Computed values

formula & space group & case & functional & result \\
\hline
K6Si2O7 & P21/c & at 16 GPa & r²SCAN & theoretical minimum vertical band gap 5.530 eV \\
CoCuAl5 & Cm & +0.5% biaxial strain in the (010) plane & PET-OMat-S (machine-learned potential) & V/N 14 Å³/atom \\